Computed values

CHGNet 0.3.0 (machine-learned potential) run on L1₁-ordered PtCu (10-10), 5.4-Å-thick slab finished: E_surf = 1.20 J m⁻²
DFT (PBE) run on PdPtSe2S2 (P-1, no. 2) (remark: doubtful: it relaxed to a cell whose proportions differ from the given one's by over 8%) finished: harmonic average of the effective mass of holes over crystal directions = 1.280 m₀, mixing energy relative to PdSeS and PtSeS in the P21/c structure = -1.130 meV per atom
DFT (PBE) run on magnesium tin arsenide MgSnAs2 (R3m, no. 160), (11-20) face, 4.3-Å-thick slab finished: EA = 4.13 eV
DFT (PBE) run on hafnium zirconium niobium nitride HfZrNbN3 (P3m1, no. 156), (11-20) face, 8.0-Å-thick slab finished: vacuum work function = 3.36 eV
DFT (r2SCAN) run on C49-titanium disilicide (001), 5.3-Å-thick slab finished: vacuum work function = 4.48 eV [measured: TiSi2 (Fddd): work function 4 eV]
DFT (PBE) run on rhenium molybdenum oxide Re2MoO9 (Cmmm, no. 65), neutral O-site vacancy (site 4 of 4), 24-atom supercell, elemental reference states (remark: doubtful) finished: E_form = 3.15 eV
MACE-MPA-0 (machine-learned potential) run on indium gallium aluminum antimonide InGaAlSb3 (P3m1, no. 156), (11-20) face, 4.4-Å-thick slab finished: E_surf = 0.37 J m⁻²
PBE+D3(BJ) run on TiSSe (P-3m1), neutral Ti vacancy (next to 6 S), 24-atom cell finished: average outward displacement of the defect's nearest neighbors = 0.011 Å, maximum host-atom displacement = 0.065 Å
revPBE run on thortveitite-type Sc2Ge2O7 (C2/m) (remark: doubtful: it includes the strain energy of another functional's geometry) finished: E_f = -2.31 eV/atom
HSE06+D4 run on 15R-zinc monosulfide (11-20) (R3m, no. 160), 7.6-Å-thick slab finished: EA = 3.02 eV [measured: ZnS (zincblende, F-43m): electron affinity 3.9 eV]
DFT (PBEsol) run on barium zinc oxide Ba2ZnO3 (C2/c, no. 15), (001) face, 18.7-Å-thick slab finished: ionization energy = 4.16 eV
MACE-MPA-0 (machine-learned potential) run on LaSn4 intermetallic (Cmcm, no. 63) finished: shear modulus (VRH average) = 19.86 GPa, Young's modulus (Voigt–Reuss–Hill average) = 52.77 GPa, highest Γ-point phonon frequency of the simulation cell = 139.0 cm⁻¹, Hill-averaged Poisson ratio = 0.329, aggregate compressional wave velocity VP = 3.274 km/s, polycrystalline transverse sound velocity = 1.654 km/s
DFT (LDA) run on europium rhodium arsenide EuRh2As2 (I4/mmm, no. 139), (100) face, 4.0-Å-thick slab finished: total magnetic moment per atom = 1.35 μ_B/atom
DFT (PBE) run on Hf4AgZnAl2Ga4 (P-1, no. 2) finished: density of electronic states g(E) within roughly 0.4 eV on either side of the Fermi level = 0.516 states/eV per atom
DFT (PBEsol) run on Ti2BC, (100) film, about 9 Å thick (on the ordered crystal's own axes), with Mn for the outermost Ti finished: density of electronic states g(E) within roughly 0.2 eV on either side of the Fermi level = 0.684 states/eV per atom
DFT (PBEsol) run on CrB-type nickel monoboride (001), 10.4-Å-thick slab finished: E_surf = 2.82 J m⁻²
DFT (PBEsol) run on quartz-type germanium(IV) oxide (0001), 5.7-Å-thick slab finished: calculated direct band gap = 1.951 eV [measured: bulk GeO2 (hexagonal, quartz type, P3121): band gap 6.6 eV]
DFT (PBE) run on Ni2GeSi (010) (Pmc21, no. 26), 5.7-Å-thick slab finished: mean nearest-neighbour (NN) spacing = 2.284 Å, slab thickness d between the centres of the outermost atoms = 4.197 Å, separation of the closest pair of atoms = 2.241 Å
DFT (PBE) run on palladium nickel silicide PdNiSi4 (R-3m, no. 166) finished: density of electronic states g(E) within roughly 0.4 eV on either side of the Fermi level = 0.316 states/eV per atom
DFT (PBE) run on strontiofluorite (strontium difluoride), (311) face, 5.3-Å-thick slab finished: ionization energy = 6.17 eV [measured: SrF2 (Fm-3m): ionisation energy 10.96 eV (printed as work function, counted from valence band top)]
DFT (PBE) run on Mg2SSe (R-3m), neutral Se-on-S antisite, 28-atom cell finished: average outward displacement of the defect's nearest neighbors = 0.065 Å, maximum host-atom displacement = 0.066 Å
LAK run on Na4MoWO8 (F-43m) finished: E_f = -2.41 eV/atom
hybrid DFT (HSE06) run on Mg3Zn2HgO6 (C2), N substituting for O (site 2 of 3), 1 in 18 (remark: doubtful) finished: calculated max. energy gap near EF = 1.816 eV
DFT (r2SCAN) run on IrCoGeSi (100) (P21, no. 4), 13.9-Å-thick slab finished: calculated energy gap = 0.00 eV